Relaxed structures from a DFT study of a Si vacancy near the interface of SiO2 on Si(111)

They can include metastable forms and reference structures, such as a clean host or a free molecule. Learned potentials proposed many of the starting structures, and made any amorphous part.

A periodic cell (H6O85Si181, charge +1, net moment 1 μB), relaxed in HSE06:
272
Lattice="11.5491 0 0 0 13.3358 0 -0.2515 0.7446 30.4363" pbc="T T T"
Si 9.512 3.579 0.579
Si 7.634 0.233 0.666
Si 0.018 6.888 0.732
Si 3.709 6.854 0.735
Si 1.905 10.248 0.727
Si 5.642 10.304 0.692
Si 9.726 10.451 0.656
Si 3.843 0.357 0.821
Si 1.823 3.254 0.783
Si 5.628 3.633 0.834
Si 7.652 6.896 0.857
O 10.86 0.607 1.087
Si 7.696 9.257 1.345
Si 7.583 2.482 1.407
Si 11.265 2.212 1.451
Si 1.828 5.606 1.488
Si 9.617 5.779 1.489
Si 3.783 9.092 1.517
Si 11.524 9.148 1.481
Si 2.023 12.425 1.536
Si 5.73 12.483 1.531
Si 9.696 12.765 1.475
Si 5.669 5.852 1.586
Si 3.795 2.481 1.762
Si 7.639 9.166 3.746
Si 7.643 2.47 3.8
Si 11.452 2.454 3.825
Si 1.862 5.754 3.847
Si 9.587 5.792 3.842
Si 11.491 9.143 3.834
Si 9.577 12.504 3.825
Si 5.684 5.82 3.915
Si 3.787 9.134 3.863
Si 1.882 12.476 3.863
Si 5.709 12.489 3.878
Si 3.786 2.473 4.053
Si 7.639 4.695 4.604
Si 11.484 4.67 4.639
Si 1.856 8.002 4.603
Si 9.549 8.038 4.587
Si 5.73 8.058 4.628
Si 7.65 11.365 4.596
Si 11.488 11.369 4.616
Si 1.82 1.349 4.674
Si 5.743 1.36 4.682
Si 9.541 1.366 4.658
Si 3.775 4.711 4.722
Si 3.792 11.356 4.66
Si 1.836 1.349 7.027
Si 5.731 1.354 7.025
Si 9.549 1.365 7.008
Si 3.783 4.706 7.049
Si 7.643 4.701 6.964
Si 11.487 4.683 6.991
Si 1.861 8.016 6.959
Si 5.726 8.049 6.985
Si 9.555 8.032 6.961
Si 3.791 11.359 7.014
Si 7.652 11.359 6.963
Si 11.483 11.364 6.972
Si 11.483 6.918 7.749
Si 7.641 0.23 7.787
Si 11.459 0.236 7.797
Si 3.783 0.251 7.791
Si 1.853 3.579 7.792
Si 5.728 3.589 7.766
Si 9.553 3.591 7.766
Si 3.792 6.937 7.771
Si 7.636 6.921 7.769
Si 1.848 10.237 7.75
Si 9.566 10.25 7.768
Si 5.727 10.263 7.779
Si 1.856 3.586 10.136
Si 5.736 3.589 10.109
Si 9.556 3.597 10.111
Si -0.055 6.925 10.111
Si 3.789 6.926 10.117
Si 7.632 6.926 10.135
Si 1.837 10.233 10.104
Si 5.719 10.261 10.135
Si 9.564 10.257 10.133
Si 7.634 13.568 10.133
Si 3.783 0.256 10.155
Si 11.456 13.572 10.151
Si -0.085 2.475 10.889
Si 3.805 2.506 10.889
Si 7.649 2.458 10.888
Si 1.868 5.81 10.908
Si 5.699 5.8 10.908
Si 9.569 5.823 10.888
Si -0.081 9.131 10.943
Si 3.775 9.149 10.875
Si 7.643 9.154 10.921
Si 1.843 12.45 10.885
Si 5.709 12.475 10.94
Si 9.532 12.467 10.964
Si -0.08 2.479 13.229
Si 3.82 2.535 13.234
Si 7.664 2.455 13.234
Si 9.585 5.829 13.234
Si 3.765 9.148 13.214
Si 1.834 12.436 13.229
Si 1.879 5.811 13.269
Si 5.691 5.79 13.266
Si -0.097 9.125 13.32
Si 7.645 9.16 13.28
Si 5.706 12.48 13.303
Si 9.506 12.478 13.336
Si 1.888 1.364 13.838
Si 7.666 4.69 13.931
Si 5.697 8.038 13.94
Si 5.718 1.396 14.021
Si -0.054 4.697 14.019
Si 1.868 8.028 14.048
Si 3.767 11.35 14.026
Si 9.573 1.38 14.111
Si 9.514 8.008 14.135
Si -0.117 11.364 14.066
Si 3.77 4.722 14.174
Si 7.59 11.348 14.184
Si 1.929 1.345 16.121
Si 7.691 4.657 16.244
Si 5.688 8.04 16.255
Si 5.713 1.41 16.363
Si -0.025 4.711 16.366
Si 1.876 8.034 16.401
Si 3.732 11.339 16.372
Si 11.374 11.363 16.423
Si 9.602 1.405 16.501
Si 9.472 7.948 16.53
Si 3.77 4.734 16.614
Si 7.542 11.331 16.601
Si 3.796 13.58 17.025
Si 1.813 3.455 17.139
Si 5.794 3.641 17.148
Si 7.442 6.789 17.148
Si 1.759 10.27 17.097
Si 0.066 13.625 17.057
Si 9.611 3.675 17.232
Si -0.045 6.925 17.167
Si 7.606 13.641 17.166
Si 3.848 7.049 17.295
Si 5.552 10.152 17.268
Si 9.485 10.172 17.302
H 3.747 13.613 18.504
O 0.534 0.47 18.642
O 1.522 3.009 18.722
O 6.903 6.468 18.7
O 1.636 10.296 18.731
O 7.428 0.524 18.794
O 6.125 3.878 18.758
O 9.722 3.903 18.875
O 4.132 7.439 18.899
O 5.246 9.844 18.883
O 9.545 9.987 18.954
Si 1.196 1.647 19.531
Si 0.169 6.809 19.494
Si 6.55 5.175 19.636
Si 4.538 8.72 19.84
H 1.211 5.826 19.87
O 10.262 6.258 20.05
O 0.608 8.266 20.117
Si 1.616 9.543 20.147
O 7.979 11.697 20.136
Si 9.509 4.82 20.201
Si 8.031 13.302 20.162
O 2.545 1.117 20.25
O 9.543 13.814 20.345
Si 8.901 10.395 20.373
O 7.918 4.913 20.454
O 3.145 9.184 20.518
O 0.145 1.914 20.728
O 5.301 5.375 20.665
O 7.981 9.249 21.033
O 5.53 8.482 21.125
O 1.12 10.619 21.241
Si 10.654 0.894 21.424
O 10.052 10.707 21.445
O 7.213 13.851 21.41
O 4.769 1.411 21.541
O 10.096 4.149 21.535
Si 3.174 1.478 21.676
O -0.144 12.893 21.92
Si 6.711 9.154 22.026
Si -0.116 11.281 22.008
O 2.706 2.956 22.156
Si 5.175 5.505 22.268
Si 6.025 0.883 22.39
O 1.37 6.761 22.598
O 6.297 10.607 22.607
O 10.049 1.762 22.664
O 6.62 6.077 22.68
O 3.926 6.426 22.769
O 2.663 13.777 22.826
Si 10.419 3.338 22.868
H 0.572 7.15 22.951
O 5.098 4.093 23.058
O 0.406 3.469 23.266
O 5.57 12.965 23.268
O 6.559 1.986 23.427
O 7.126 8.397 23.419
Si 1.97 3.392 23.529
Si 2.543 6.322 23.621
O 0.008 10.876 23.563
Si 6.031 11.56 23.872
Si 7.024 6.896 23.99
Si 5.954 3.278 24.145
O 2.454 4.79 24.111
O 9.674 3.966 24.151
Si 2.264 0.689 24.368
O 8.42 6.315 24.61
O 0.73 13.588 24.616
O 2.272 2.276 24.675
O 7.189 4.061 24.798
O 4.81 11.062 24.799
H 9.806 13.06 24.829
O 7.32 11.755 24.854
Si 8.61 4.754 25.037
O 2.353 7.14 25.016
Si 0.719 10.559 24.96
O 2.294 10.858 24.982
O 5.809 6.655 25.052
O 0.557 9.007 25.291
O 4.989 2.901 25.389
O 3.265 13.239 25.353
Si 11.087 13.001 25.517
Si 3.543 11.658 25.593
O 0.004 11.549 26.042
Si 1.449 7.925 26.095
Si 7.519 11.956 26.449
O 9.025 4.645 26.608
Si 5.729 6.338 26.638
O 10.972 0.7 26.823
Si 5.13 3.311 26.943
O 8.937 11.306 26.896
O 7.496 13.524 26.851
O 5.804 4.775 27.045
O 0.319 7.123 26.957
O 4.339 6.835 27.25
O 7.006 7.137 27.174
O 2.432 8.591 27.197
O 6.357 11.212 27.25
O 3.769 11.472 27.185
Si 0.152 1.921 27.448
O 6.031 2.226 27.712
O 3.683 3.31 27.657
O 10.981 3.279 27.692
O 8.631 2.319 27.789
O 10.64 9.388 27.799
O 1.623 1.751 27.896
Si 9.377 3.73 27.875
Si 7.35 1.349 27.96
Si 3.718 8.085 28.039
Si 5.01 10.838 28.021
O 9.445 7.076 28.063
Si 10.893 7.795 28.073
O 4.834 9.241 28.078
Si 9.342 10.313 28.112
Si 7.967 7.682 28.315
O 8.104 9.292 28.341
Si 2.764 2.614 28.761
O 9.248 4.382 29.329
O 9.564 11.207 29.435
O 7.337 0.767 29.455
O -0.016 7.6 29.531
O 3.337 7.635 29.527
O 5.105 11.374 29.528
O 3.52 1.496 29.629
O 1.929 3.708 29.601
O 7.296 7.243 29.695
H 1.664 11.004 29.671
H 5.232 4.382 29.787

A periodic cell (H6O85Si181), relaxed in HSE06:
272
Lattice="11.5491 0 0 0 13.3358 0 -0.2515 0.7446 30.4363" pbc="T T T"
Si 9.523 3.589 0.447
Si 7.783 0.198 0.642
Si 2.047 3.486 0.7
Si 0.051 6.843 0.7
Si 3.781 6.908 0.727
Si 1.845 10.234 0.717
Si 5.64 10.307 0.696
Si 9.637 10.257 0.697
Si 3.754 0.366 0.789
Si 5.697 3.541 0.828
Si 7.646 6.809 0.834
Si 11.515 2.375 0.885
Si 7.69 2.434 1.404
Si 9.643 5.742 1.449
Si 7.629 9.133 1.355
Si 1.923 5.712 1.504
Si 3.778 9.134 1.519
Si 11.512 9.064 1.479
Si 1.779 12.443 1.477
Si 5.747 12.496 1.493
Si 9.796 12.457 1.492
Si 5.687 5.772 1.57
Si 3.838 2.463 1.778
Si 11.502 2.316 3.497
Si 7.643 9.086 3.748
Si 7.686 2.409 3.782
Si 1.886 5.711 3.85
Si 9.618 5.719 3.802
Si 11.5 9.074 3.832
Si 1.883 12.41 3.82
Si 5.732 12.439 3.845
Si 9.588 12.403 3.817
Si 5.707 5.756 3.9
Si 3.797 9.083 3.86
Si 3.81 2.419 4.055
Si 9.618 1.302 4.544
Si 11.511 4.524 4.507
Si 1.817 1.296 4.593
Si 7.667 4.634 4.581
Si 1.867 7.95 4.613
Si 5.735 7.99 4.625
Si 9.563 7.959 4.577
Si 3.807 11.31 4.628
Si 7.653 11.29 4.59
Si 11.505 11.299 4.622
Si 5.775 1.306 4.663
Si 3.798 4.658 4.718
Si 9.593 1.319 6.92
Si -0.044 4.602 6.894
Si 7.663 4.651 6.942
Si 9.567 7.973 6.949
Si 1.836 1.308 6.964
Si 5.752 1.306 7.003
Si 3.798 4.66 7.042
Si 1.872 7.97 6.961
Si 5.733 7.997 6.981
Si -0.053 11.309 6.972
Si 3.796 11.319 6.987
Si 7.656 11.303 6.954
Si 7.678 0.19 7.739
Si 9.578 3.534 7.724
Si -0.054 6.84 7.705
Si 1.862 10.192 7.749
Si 3.788 0.215 7.752
Si 11.475 0.192 7.77
Si 1.859 3.529 7.759
Si 5.746 3.542 7.75
Si 3.8 6.889 7.773
Si 7.646 6.869 7.761
Si 5.727 10.217 7.769
Si 9.574 10.195 7.757
Si 1.86 3.55 10.11
Si 5.746 3.551 10.095
Si 9.57 3.555 10.078
Si -0.047 6.87 10.08
Si 3.796 6.889 10.119
Si 7.641 6.883 10.129
Si 1.848 10.195 10.101
Si 5.721 10.224 10.125
Si 9.57 10.214 10.122
Si -0.084 13.538 10.129
Si 7.654 13.535 10.096
Si 3.786 13.558 10.124
Si -0.076 2.44 10.875
Si 7.663 2.421 10.868
Si 3.808 2.472 10.869
Si 1.875 5.771 10.905
Si 5.706 5.762 10.906
Si 9.58 5.778 10.878
Si -0.073 9.081 10.922
Si 3.782 9.113 10.881
Si 7.647 9.114 10.912
Si 1.85 12.416 10.871
Si 5.72 12.446 10.912
Si 9.542 12.43 10.946
Si 7.67 2.428 13.218
Si -0.075 2.455 13.218
Si 3.817 2.511 13.218
Si 9.594 5.797 13.231
Si 3.77 9.124 13.221
Si 1.833 12.411 13.217
Si 1.884 5.787 13.273
Si 5.694 5.762 13.267
Si -0.093 9.091 13.306
Si 7.645 9.129 13.273
Si 5.71 12.457 13.284
Si 9.508 12.452 13.32
Si 1.888 1.338 13.833
Si 7.67 4.662 13.925
Si 5.716 1.376 14.002
Si -0.043 4.668 14.029
Si 5.7 8.011 13.952
Si 3.767 11.334 14.021
Si 9.578 1.356 14.101
Si 1.872 8.01 14.06
Si 9.517 7.981 14.132
Si 11.431 11.333 14.052
Si 3.773 4.695 14.182
Si 7.593 11.32 14.173
Si 1.923 1.326 16.117
Si 7.691 4.644 16.24
Si 5.706 1.403 16.344
Si 5.688 8.025 16.271
Si -0.008 4.688 16.382
Si 1.876 8.039 16.42
Si 3.722 11.338 16.372
Si 11.358 11.345 16.412
Si 9.601 1.397 16.492
Si 9.476 7.93 16.532
Si 3.771 4.719 16.635
Si 7.543 11.309 16.595
Si 3.791 13.579 17.032
Si 1.744 10.283 17.122
Si 0.058 13.605 17.055
Si 7.6 13.626 17.129
Si 1.825 3.418 17.168
Si 5.802 3.629 17.159
Si 9.612 3.671 17.231
Si 7.447 6.772 17.157
Si -0.038 6.911 17.167
Si 3.843 7.046 17.319
Si 5.54 10.15 17.262
Si 9.483 10.149 17.327
H 3.727 13.637 18.514
O 0.52 13.765 18.639
O 7.395 0.517 18.747
O 1.573 2.931 18.743
O 6.922 6.441 18.71
O 6.143 3.86 18.768
O 1.588 10.374 18.753
O 9.718 3.923 18.866
O 4.116 7.461 18.92
O 5.207 9.868 18.873
O 9.549 9.959 18.98
Si 0.138 6.855 19.499
Si 1.153 1.597 19.566
Si 6.564 5.155 19.657
Si 4.494 8.763 19.849
H 1.175 5.886 19.92
O 10.215 6.307 20.01
O 0.548 8.333 20.085
O 7.953 11.673 20.059
Si 7.958 13.277 20.126
Si 9.522 4.841 20.199
Si 1.557 9.609 20.17
O 2.409 1.01 20.395
Si 8.889 10.403 20.39
O 9.451 13.809 20.362
O 7.93 4.888 20.48
O 3.092 9.231 20.505
O 0.026 1.937 20.665
O 5.304 5.369 20.667
O 5.486 8.556 21.133
O 7.952 9.282 21.07
O 1.054 10.65 21.298
O 7.048 13.767 21.322
Si 10.56 0.936 21.424
O 10.204 4.212 21.502
O 10.01 10.764 21.48
O 4.618 1.294 21.647
Si 3.032 1.438 21.816
O 11.346 12.962 21.94
Si 6.661 9.227 22.046
O 2.679 2.987 22.148
Si -0.167 11.353 22.079
Si 5.151 5.571 22.267
Si 5.979 0.901 22.388
O 1.372 7.036 22.515
O 9.928 1.836 22.619
O 6.596 6.167 22.65
O 6.245 10.693 22.601
O 3.902 6.52 22.707
Si 10.427 3.373 22.851
H 0.6 7.457 22.891
O 2.452 13.87 23.047
O 5.045 4.198 23.118
O 6.605 2.132 23.201
O 0.402 3.309 23.29
O 7.045 8.477 23.448
O 5.669 13.075 23.433
Si 1.966 3.463 23.529
Si 2.498 6.481 23.537
O -0.051 11.023 23.648
Si 6.039 11.601 23.92
O 2.293 4.953 23.963
Si 6.993 6.958 23.985
Si 6.008 3.33 24.076
O 9.718 4.126 24.071
Si 2.27 0.892 24.637
O 8.408 6.415 24.584
O 2.449 2.492 24.729
O 7.239 4.137 24.691
O 4.785 11.137 24.82
O 2.335 7.284 24.945
O 7.353 11.677 24.875
Si 8.642 4.847 24.992
O 5.784 6.668 25.041
O 2.248 11.13 24.99
Si 0.68 10.781 25.059
O 0.8 13.914 25.209
O 5.161 2.799 25.341
O 0.601 9.206 25.364
O 3.39 13.405 25.47
H 9.913 13.515 25.461
Si 3.555 11.8 25.633
Si 1.457 8.038 26.071
Si 11.183 13.283 26.147
O 0.004 11.694 26.213
O 9.059 4.708 26.544
Si 7.547 11.93 26.462
Si 5.741 6.293 26.618
O 7.508 13.496 26.842
Si 5.2 3.245 26.891
O 0.326 7.19 26.889
O 8.947 11.27 26.927
O 5.853 4.725 26.975
O 7.034 7.073 27.147
O 2.471 8.596 27.201
O 3.774 11.49 27.21
O 4.364 6.791 27.264
O 6.369 11.211 27.264
O 3.739 3.282 27.535
O 8.58 2.374 27.632
O 11.072 13.933 27.647
O 6.022 2.16 27.747
O 10.938 3.294 27.785
Si 9.388 3.751 27.801
O 10.645 9.376 27.847
Si 7.393 1.346 27.927
Si 3.757 8.069 28.021
O 4.871 9.225 28.031
Si 5.018 10.826 28.011
O 1.593 1.959 28.083
O 9.476 7.05 28.065
Si 10.915 7.781 28.058
Si 9.321 10.266 28.132
Si 7.981 7.622 28.294
O 8.087 9.23 28.309
Si 0.028 1.941 28.419
Si 2.839 2.729 28.732
O 9.039 4.424 29.237
O 7.483 0.782 29.438
O 0.034 7.54 29.503
O 3.389 7.659 29.526
O 9.482 11.114 29.488
O 5.104 11.333 29.531
O 3.59 1.611 29.649
O 2.297 4.014 29.569
O 7.295 7.182 29.67
H 1.624 10.951 29.663
H 5.294 4.293 29.785
O -0.245 1.991 30.043

A periodic cell (H6O85Si181, charge +1, net moment 1 μB), relaxed in HSE06:
272
Lattice="11.5491 0 0 0 13.3358 0 -0.2515 0.7446 30.4363" pbc="T T T"
Si 9.523 3.593 0.441
Si 7.641 0.24 0.607
Si 2.046 3.493 0.679
Si 0.048 6.848 0.679
Si 3.773 6.897 0.708
Si 1.868 10.201 0.666
Si 9.613 10.208 0.658
Si 5.641 10.3 0.68
Si 3.878 0.435 0.768
Si 5.7 3.579 0.809
Si 7.648 6.797 0.823
Si 11.515 2.379 0.894
Si 7.674 2.461 1.403
Si 9.645 5.746 1.449
Si 7.612 9.113 1.355
Si 1.916 5.716 1.498
Si 3.796 9.115 1.52
Si 11.515 9.079 1.467
Si 2.182 12.332 1.525
Si 9.404 12.349 1.548
Si 5.734 12.466 1.539
Si 5.684 5.792 1.571
Si 3.85 2.511 1.78
Si 11.506 2.318 3.502
Si 7.644 9.086 3.749
Si 7.678 2.417 3.78
Si 1.888 5.712 3.843
Si 9.621 5.721 3.799
Si 11.505 9.071 3.82
Si 1.912 12.421 3.844
Si 5.708 5.763 3.899
Si 3.799 9.081 3.861
Si 5.736 12.445 3.883
Si 9.569 12.419 3.86
Si 3.822 2.431 4.056
Si 9.614 1.325 4.55
Si -0.035 4.53 4.509
Si 1.829 1.314 4.594
Si 7.669 4.643 4.582
Si 1.87 7.949 4.612
Si 5.739 7.993 4.633
Si 9.566 7.962 4.575
Si -0.038 11.296 4.591
Si 7.644 11.278 4.624
Si 5.779 1.318 4.679
Si 3.8 4.669 4.721
Si 3.826 11.296 4.66
Si 9.595 1.326 6.927
Si -0.041 4.603 6.896
Si 7.665 4.656 6.943
Si 9.573 7.978 6.948
Si 1.843 1.311 6.968
Si 5.756 1.313 7.016
Si 3.801 4.665 7.045
Si 1.874 7.973 6.961
Si 5.735 7.999 6.988
Si -0.048 11.32 6.954
Si 3.8 11.32 7.013
Si 7.657 11.303 6.981
Si 7.681 0.196 7.748
Si 9.58 3.54 7.728
Si -0.051 6.842 7.705
Si 1.859 10.194 7.749
Si 3.793 0.22 7.762
Si 11.48 0.197 7.767
Si 1.864 3.533 7.761
Si 5.749 3.55 7.756
Si 3.802 6.893 7.776
Si 7.652 6.873 7.762
Si 5.73 10.213 7.786
Si 9.585 10.198 7.756
Si 1.865 3.553 10.113
Si 5.751 3.557 10.1
Si 9.575 3.559 10.082
Si -0.042 6.873 10.081
Si 3.799 6.893 10.121
Si 7.647 6.888 10.13
Si 1.848 10.201 10.102
Si 5.725 10.226 10.139
Si 9.58 10.219 10.123
Si -0.079 13.542 10.128
Si 7.659 13.539 10.104
Si 3.79 13.563 10.133
Si -0.071 2.443 10.874
Si 7.667 2.426 10.871
Si 3.813 2.477 10.873
Si 1.878 5.774 10.905
Si 5.711 5.768 10.907
Si 9.586 5.782 10.878
Si -0.068 9.084 10.926
Si 3.782 9.118 10.883
Si 7.655 9.119 10.913
Si 1.853 12.421 10.874
Si 9.548 12.434 10.949
Si 5.725 12.45 10.918
Si 7.675 2.432 13.22
Si -0.069 2.459 13.218
Si 3.822 2.516 13.222
Si 9.601 5.801 13.23
Si 3.772 9.13 13.223
Si 1.838 12.415 13.22
Si 1.889 5.791 13.274
Si 5.699 5.768 13.267
Si -0.087 9.095 13.309
Si 7.653 9.135 13.274
Si 5.716 12.46 13.29
Si 9.515 12.456 13.323
Si 1.894 1.342 13.833
Si 7.676 4.667 13.921
Si 5.705 8.017 13.947
Si 5.721 1.38 14.004
Si -0.037 4.672 14.028
Si 3.772 11.338 14.026
Si 9.584 1.36 14.101
Si 1.877 8.014 14.06
Si 9.524 7.985 14.129
Si -0.112 11.337 14.055
Si 3.779 4.7 14.181
Si 7.6 11.325 14.176
Si 1.929 1.33 16.118
Si 7.698 4.648 16.234
Si 5.712 1.407 16.346
Si 5.693 8.032 16.265
Si -0.001 4.692 16.381
Si 1.882 8.043 16.42
Si 3.728 11.342 16.377
Si 11.366 11.349 16.415
Si 9.608 1.401 16.491
Si 9.485 7.934 16.526
Si 3.777 4.723 16.633
Si 7.551 11.313 16.599
Si 3.796 13.584 17.034
Si 7.456 6.78 17.144
Si 1.751 10.286 17.127
Si 0.065 13.61 17.056
Si 7.608 13.632 17.13
Si 1.832 3.422 17.167
Si 5.809 3.635 17.153
Si 9.618 3.676 17.226
Si -0.031 6.915 17.165
Si 3.849 7.05 17.314
Si 5.548 10.154 17.263
Si 9.492 10.15 17.325
H 3.73 13.646 18.516
O 0.525 13.772 18.639
O 7.405 0.528 18.746
O 1.584 2.933 18.741
O 6.934 6.453 18.696
O 6.15 3.871 18.759
O 1.594 10.372 18.757
O 9.724 3.927 18.859
O 4.122 7.464 18.912
O 5.219 9.868 18.872
O 9.561 9.948 18.975
Si 0.151 6.854 19.497
Si 1.159 1.603 19.568
Si 6.574 5.169 19.644
Si 4.504 8.761 19.846
H 1.189 5.881 19.904
O 10.229 6.306 20.01
O 7.975 11.676 20.035
O 0.564 8.327 20.09
Si 7.961 13.279 20.124
Si 9.527 4.844 20.193
Si 1.569 9.606 20.174
O 2.408 1.015 20.406
Si 8.901 10.403 20.382
O 9.442 13.83 20.382
O 7.936 4.901 20.47
O 3.105 9.23 20.506
O 0.029 1.948 20.663
O 5.316 5.394 20.65
O 5.499 8.545 21.128
O 7.959 9.291 21.068
O 1.066 10.643 21.307
O 7.027 13.733 21.316
Si 10.571 0.942 21.428
O 10.196 4.207 21.498
O 10.02 10.766 21.473
O 4.608 1.286 21.668
Si 3.023 1.436 21.831
O 11.36 12.963 21.923
Si 6.669 9.223 22.041
Si -0.159 11.356 22.072
O 2.682 2.985 22.172
Si 5.168 5.58 22.25
Si 5.977 0.889 22.39
O 1.378 6.975 22.508
O 9.968 1.836 22.642
O 6.616 6.164 22.649
O 6.231 10.684 22.598
O 3.92 6.526 22.702
Si 10.437 3.385 22.851
H 0.589 7.376 22.872
O 5.069 4.196 23.08
O 2.429 13.871 23.062
O 6.623 2.123 23.188
O 0.411 3.382 23.297
O 7.063 8.476 23.444
O 5.669 13.073 23.448
Si 1.976 3.476 23.548
Si 2.521 6.471 23.536
O -0.058 11.04 23.648
Si 6.028 11.591 23.914
Si 6.014 3.324 24.048
O 2.358 4.949 24.003
Si 7.002 6.958 23.984
O 9.705 4.121 24.068
O 8.4 6.401 24.614
Si 2.252 0.891 24.651
O 7.231 4.119 24.714
O 2.418 2.49 24.752
O 4.778 11.133 24.826
O 2.346 7.302 24.929
O 7.346 11.655 24.868
Si 8.637 4.829 25.002
O 5.778 6.681 25.029
O 2.239 11.128 24.997
Si 0.67 10.78 25.055
O 5.129 2.796 25.291
O 0.791 13.912 25.253
O 0.587 9.204 25.353
O 3.381 13.406 25.477
H 9.903 13.524 25.513
Si 3.547 11.801 25.63
Si 1.458 8.044 26.051
O -0.006 11.678 26.224
Si 11.177 13.267 26.181
Si 7.536 11.92 26.448
O 9.082 4.658 26.551
Si 5.72 6.291 26.598
Si 5.157 3.24 26.837
O 7.49 13.487 26.828
O 0.335 7.182 26.875
O 8.94 11.265 26.914
O 5.797 4.721 26.951
O 7.024 7.037 27.15
O 2.46 8.611 27.192
O 3.768 11.494 27.212
O 4.353 6.806 27.252
O 6.37 11.201 27.27
O 3.691 3.252 27.482
O 5.995 2.167 27.693
O 8.569 2.345 27.676
O 11.068 13.882 27.705
Si 9.385 3.719 27.823
O 10.642 9.364 27.834
Si 7.349 1.339 27.901
O 10.931 3.24 27.891
O 9.478 7.035 28.045
Si 10.917 7.769 28.034
Si 3.743 8.078 28.01
Si 5.011 10.832 28.007
O 4.858 9.232 28.059
Si 9.314 10.249 28.101
O 1.586 1.894 28.192
Si 7.982 7.601 28.276
O 8.084 9.211 28.287
Si 0.015 1.873 28.501
Si 2.848 2.72 28.723
O 9.018 4.427 29.241
O 7.372 0.773 29.42
O 0.03 7.536 29.488
O 3.367 7.654 29.515
O 9.473 11.098 29.466
O 5.098 11.355 29.529
O 3.681 1.641 29.63
O 2.319 4.012 29.56
H 1.672 10.964 29.616
O 7.308 7.172 29.665
H 5.297 4.323 29.767
O 11.294 1.897 30.144
